Simulation summary

With harmonic transition-state theory on optB88-vdW//rev-vdW-DF2, we obtain for the conversion of adsorbed CH3C(O)CC(CH)O and adsorbed oxygen into adsorbed CH2C(O)CC(CH)O and adsorbed OH on Mo(110) (remark: the same calculation in rev-vdW-DF2 missed its lab check on barriers) a lg(k_f/s⁻¹) at 200 °C, site-normalised, unit coverages of -3.4, a lg(k_f/s⁻¹) at 300 °C, site-normalised, unit coverages of -0.6, a lg(k_f/s⁻¹) at 400 °C, site-normalised, unit coverages of 1.3 and a common logarithm of the rate constant of the back reaction in s⁻¹ per site, at 300 °C and unit coverages of 9.4. With harmonic transition-state theory on rev-vdW-DF2, we obtain for the surface reaction BHOC(CH3)(CHC(CH3)(O))_ads → acac_ads + BH_ads on Ir(111) (acac: acetylacetonate) (remark: this method missed its lab check on barriers) a log10 k_f(200 °C) in s⁻¹ of 5.9, a log10 k_f(300 °C) in s⁻¹ of 7.2, a log10 k_f(400 °C) in s⁻¹ of 8.0 and a common logarithm of the rate constant of the back reaction in s⁻¹ per site, at 300 °C and unit coverages of 7.3. Calculations on the reaction Al(N(CH3)2)3* + TiCpCl3* → Al(N(CH3)2)3Cl* + TiCpCl2* on Al-terminated γ-TiAl(110) with harmonic transition-state theory on RPBE//rev-vdW-DF2 (remark: may include the slab's own magnetism; close to its periodic image, so may depend on the cell's size) yield a lg(k_f/s⁻¹) at 200 °C, site-normalised, unit coverages of -4.5, a lg(k_f/s⁻¹) at 300 °C, site-normalised, unit coverages of -1.7, a lg(k_f/s⁻¹) at 400 °C, site-normalised, unit coverages of 0.2 and a common logarithm of the rate constant of the back reaction in s⁻¹ per site, at 300 °C and unit coverages of -1.9. Calculations on *CHCHCHCH → *CHCHCHC + *H over Ru(0001) with harmonic transition-state theory on rev-vdW-DF2 (remark: this method missed its lab check on barriers) yield a log10 k_f(200 °C) in s⁻¹ of 11.6, a log10 k_f(300 °C) in s⁻¹ of 11.9, a log10 k_f(400 °C) in s⁻¹ of 12.1 and a common logarithm of the rate constant of the back reaction in s⁻¹ per site, at 300 °C and unit coverages of 8.0. With harmonic transition-state theory on RPBE//rev-vdW-DF2, we obtain for the Ti(NH)I4* + H* → Ti(NH)I3* + HI* step on the (100) surface of TiN with mixed N/Ti termination (remark: the barrier may be too low, as DFT didn't follow the whole path) a lg(k_f/s⁻¹) at 200 °C, site-normalised, unit coverages of 0.3, a lg(k_f/s⁻¹) at 300 °C, site-normalised, unit coverages of 2.5, a lg(k_f/s⁻¹) at 400 °C, site-normalised, unit coverages of 4.1 and a common logarithm of the rate constant of the back reaction in s⁻¹ per site, at 300 °C and unit coverages of 3.8. Calculations on the reaction Me-amd* → CH3NC(CH3)NCH2* + H* on Ni(111) (Me-amd: N,N'-dimethylacetamidinate) with harmonic transition-state theory on optB88-vdW//rev-vdW-DF2 (remark: the same calculation in rev-vdW-DF2 missed its lab check on barriers) yield a log10 k_f(200 °C) in s⁻¹ of 7.6, a log10 k_f(300 °C) in s⁻¹ of 8.6, a log10 k_f(400 °C) in s⁻¹ of 9.3 and a common logarithm of the rate constant of the back reaction in s⁻¹ per site, at 300 °C and unit coverages of 6.6. With harmonic transition-state theory on optB88-vdW//rev-vdW-DF2, we obtain for the elementary step CH3CH* → CH3* + CH* on the Mo/N termination of β-Mo2N(001) (remark: the same calculation in rev-vdW-DF2 missed its lab check on barriers) a log10 k_f(200 °C) in s⁻¹ of 6.7, a log10 k_f(300 °C) in s⁻¹ of 7.8, a log10 k_f(400 °C) in s⁻¹ of 8.7 and a common logarithm of the rate constant of the back reaction in s⁻¹ per site, at 300 °C and unit coverages of 1.9. Calculations on the reaction Rh(EtCp)(cod)* + O* → Rh(cyclo[C(CHCH3)CHCHCHCH])(cod)* + OH* on Rh(111) (cod: 1,5-cyclooctadiene) with harmonic transition-state theory on rev-vdW-DF2 (remark: this method missed its lab check on barriers; the barrier may be too low, as DFT didn't follow the whole path) yield a lg(k_f/s⁻¹) at 200 °C, site-normalised, unit coverages of 3.7, a lg(k_f/s⁻¹) at 300 °C, site-normalised, unit coverages of 5.3, a lg(k_f/s⁻¹) at 400 °C, site-normalised, unit coverages of 6.4 and a common logarithm of the rate constant of the back reaction in s⁻¹ per site, at 300 °C and unit coverages of -8.1. Calculations on the reaction SiBr2I2* → SiBrI2* + Br* on Si-terminated NbSi2(10-12) with harmonic transition-state theory on rev-vdW-DF2 (remark: this method missed its lab check on barriers; further bonds break past the saddle) yield a log10 k_f(200 °C) in s⁻¹ of 12.1, a log10 k_f(300 °C) in s⁻¹ of 12.2, a log10 k_f(400 °C) in s⁻¹ of 12.3, a common logarithm of the rate constant of the back reaction in s⁻¹ per site, at 300 °C and unit coverages of -1.7 and a log10 of the reactive uptake coefficient per gas-surface collision at T = 300 °C of 0.0. Calculations on CH3O* → CH3* + O* on the Al-terminated Al3Ta(110) surface with harmonic transition-state theory on rev-vdW-DF2 (remark: this method missed its lab check on barriers; a structure isn't fully relaxed) yield a log10 k_f(200 °C) in s⁻¹ of -1.3, a log10 k_f(300 °C) in s⁻¹ of 1.4, a log10 k_f(400 °C) in s⁻¹ of 3.3 and a common logarithm of the rate constant of the back reaction in s⁻¹ per site, at 300 °C and unit coverages of -6.7. Calculations on the reaction Cu(acac)2* → Cu(acac)* + acac* on Al-terminated θ-CuAl2(001) precovered with 5.5 C2H5 per nm² (1.83 nm² cell, acac: acetylacetonate) with harmonic transition-state theory on rev-vdW-DF2 (remark: this method missed its lab check on clean surfaces' barriers; the surface itself rearranges; it may split as it lands; the layer rearranges into a higher form than its reference, and a lower one may exist; getting through the layer probably has a higher barrier; may be too fast, as any rise to the separated fragments isn't counted) yield a log10 k_f(200 °C) in s⁻¹ of 9.5, a log10 k_f(300 °C) in s⁻¹ of 9.5 and a log10 k_f(400 °C) in s⁻¹ of 9.5. Calculations on O loss from MoOI* to give MoI* and O* on the Si-terminated (10-11) facet of hexagonal-phase MoSi2 with harmonic transition-state theory on RPBE//rev-vdW-DF2 yield a log10 k_f(200 °C) in s⁻¹ of 10.5, a log10 k_f(300 °C) in s⁻¹ of 10.9, a log10 k_f(400 °C) in s⁻¹ of 11.2 and a common logarithm of the rate constant of the back reaction in s⁻¹ per site, at 300 °C and unit coverages of 8.4. Calculations on the reaction CH3CC* → CH3C* + C* on Ru/Si-terminated CsCl-type RuSi(110) with harmonic transition-state theory on optB88-vdW//rev-vdW-DF2 (remark: the same calculation in rev-vdW-DF2 missed its lab check on barriers; a much lower path may exist) yield a log10 k_f(200 °C) in s⁻¹ of -3.9, a log10 k_f(300 °C) in s⁻¹ of -1.0, a log10 k_f(400 °C) in s⁻¹ of 1.0 and a common logarithm of the rate constant of the back reaction in s⁻¹ per site, at 300 °C and unit coverages of 3.8. With harmonic transition-state theory on rev-vdW-DF2, we obtain for the surface reaction CH2NH2* → CHNH2* + H* on the Si-terminated IrSi(011) surface (axes b < a < c) (remark: this method missed its lab check on barriers) a log10 k_f(200 °C) in s⁻¹ of 6.9, a log10 k_f(300 °C) in s⁻¹ of 8.1, a log10 k_f(400 °C) in s⁻¹ of 8.9 and a common logarithm of the rate constant of the back reaction in s⁻¹ per site, at 300 °C and unit coverages of 9.5. Calculations on the reaction PtCl(CO)2* → PtCl(CO)* + CO* on Si-terminated PtSi(011) (axes b < a < c) with harmonic transition-state theory on optB88-vdW//rev-vdW-DF2 (remark: the same calculation in rev-vdW-DF2 missed its lab check on barriers; a bond is so stretched that an adsorbate may be little more than its pieces; the barrier may be too low, as DFT didn't follow the whole path) yield a log10 k_f(200 °C) in s⁻¹ of 7.8, a log10 k_f(300 °C) in s⁻¹ of 8.8 and a log10 k_f(400 °C) in s⁻¹ of 9.5. Calculations on the reaction SiF2I* → SiFI* + F* on Ni-terminated δ-Ni2Si(100) (axes b < a < c) with harmonic transition-state theory on RPBE//rev-vdW-DF2 (remark: a bond is so stretched that an adsorbate may be little more than its pieces) yield a log10 k_f(200 °C) in s⁻¹ of -0.4, a log10 k_f(300 °C) in s⁻¹ of 1.9 and a log10 k_f(400 °C) in s⁻¹ of 3.5. With harmonic transition-state theory on rev-vdW-DF2, we obtain for the reaction Si2H6* + Cl* → SiH3SiH2* + HCl* on Si-terminated NiSi2(111) (remark: this method missed its lab check on barriers) a lg(k_f/s⁻¹) at 200 °C, site-normalised, unit coverages of -1.5, a lg(k_f/s⁻¹) at 300 °C, site-normalised, unit coverages of 0.9, a lg(k_f/s⁻¹) at 400 °C, site-normalised, unit coverages of 2.6 and a common logarithm of the rate constant of the back reaction in s⁻¹ per site, at 300 °C and unit coverages of 5.4. With harmonic transition-state theory on optB88-vdW//rev-vdW-DF2, we obtain for the migration of N(CH3)2 from adsorbed Al(N(CH3)2)(acac) onto the Al/Ir-terminated IrAl(110) surface to leave adsorbed Al(acac) (acac: acetylacetonate) (remark: the same calculation in rev-vdW-DF2 missed its lab check on barriers) a log10 k_f(200 °C) in s⁻¹ of -0.4, a log10 k_f(300 °C) in s⁻¹ of 1.8, a log10 k_f(400 °C) in s⁻¹ of 3.4 and a common logarithm of the rate constant of the back reaction in s⁻¹ per site, at 300 °C and unit coverages of 7.4. With harmonic transition-state theory on rev-vdW-DF2, we obtain for the reaction SiCl2N(CH3)2* → N(CH3)2* + SiCl2* on Si/Ti-terminated C54-TiSi2(131) (axes a < b < c) (remark: this method missed its lab check on barriers) a log10 k_f(200 °C) in s⁻¹ of 3.3, a log10 k_f(300 °C) in s⁻¹ of 5.1, a log10 k_f(400 °C) in s⁻¹ of 6.3 and a common logarithm of the rate constant of the back reaction in s⁻¹ per site, at 300 °C and unit coverages of -1.1. With harmonic transition-state theory on optB88-vdW//rev-vdW-DF2, we obtain for the reaction SiH2Cl2* → SiH2Cl* + Cl* on Ni/Si-terminated NiSi(111) precovered with 2.6 Si per nm² (1.16 nm² cell) (remark: the same calculation in rev-vdW-DF2 missed its lab check on clean surfaces' barriers) a log10 k_f(200 °C) in s⁻¹ of 1.6, a log10 k_f(300 °C) in s⁻¹ of 3.4, a log10 k_f(400 °C) in s⁻¹ of 4.7, a common logarithm of the rate constant of the back reaction in s⁻¹ per site, at 300 °C and unit coverages of -2.2 and a log10 of the reactive uptake coefficient per gas-surface collision at T = 300 °C of -8.2. Calculations on the reaction Ni(CH2CHCH2)* → Ni(CH2CHCH)* + H* on Al/Ni-terminated NiAl(110) with harmonic transition-state theory on RPBE//rev-vdW-DF2 yield a log10 k_f(200 °C) in s⁻¹ of -2.5, a log10 k_f(300 °C) in s⁻¹ of 0.0, a log10 k_f(400 °C) in s⁻¹ of 1.8 and a common logarithm of the rate constant of the back reaction in s⁻¹ per site, at 300 °C and unit coverages of 8.0.